| Compound | Space group | System | Functional | Remark | Result | measured |
|---|---|---|---|---|---|---|
| MgZnTe2 | P-4m2 | - | r²SCAN | - | volume 31 Å3/atom | - |
| RuIrCu4Al6 | P2/m | - | SevenNet-0 (machine-learned potential) | without LO-TO splitting | highest-frequency Γ mode without LO–TO splitting 434 cm^-1 | - |
| AgMnHf2F11 | C2/m | - | PBE+U | - | maximum site-projected spin moment 4.700 μB | - |
| GaAlO3 | Cm | +1.5% (001) biaxial strain | GGA-PBEsol | - | a-axis length 12.25 Å; cell parameter along the b axis 3.026 Å; unit-cell parameter c 5.677 Å; density 4.709 g/cm^3; mean nearest-neighbour distance 1.833 Å; shortest O nearest-neighbour distance 1.776 Å | - |
| W2MoTiSi5 | Cm | - | r²SCAN | - | calculated band gap E_g 0.0 eV | - |
| MnSb2F12 | P-1 | - | HSE06 | - | calculated band gap E_g 4.3 eV | - |
| Fe2CoNiB4 | Pm | +3% (010) biaxial strain | GGA-PBEsol | doubtful | strain energy 16.64 meV atom⁻¹ | - |
| CrFe3O6 | R3 | +2% (0001) biaxial strain | rigid-ion Morse (force field) | - | strain energy 9.368 meV atom⁻¹; mean in-plane stress σ_∥ (positive = tensile) 7.703 GPa | - |
| RbKH2 | P4/mmm | - | r²SCAN | - | m_h* (harmonic average over directions) 1.019 mₑ | - |
| Pt2PdNiGe4 | Pm | - | PET-OMat-S (machine-learned potential) | - | E_f -0.4 eV atom⁻¹ | - |
| rock-salt MgSe | Fm-3m | - | HSEsol | - | calculated band gap E_g 2.6 eV | MgSe (zinc blende, F-43m): band gap = 4.05 eV (300 K) |
| LiAs | P212121 | at 3 GPa | mBJ | - | calculated band gap E_g 0.8 eV | - |
| ScInN2 | P-3m1 | +2.4% uniaxial strain along [0001] | GGA-PBE | - | strain energy 6.939 meV atom⁻¹; uniaxial stress (tension positive) 7.732 GPa | - |
| anatase TiO2 | I41/amd | - | LDA | - | ΔE relative to the rutile structure -5.83 meV atom⁻¹ | - |
| Cd3Ga2O5Cl2 | I4/mmm | - | LDA | doubtful | DOS within ~0.4 eV of E_F 0.047 states/eV per atom | - |
| Sr2HfGeO6 | Fm-3m | - | PBEsol+U | - | min. optical phonon freq. at Γ (imag. as negative) -103.2 cm^-1 | - |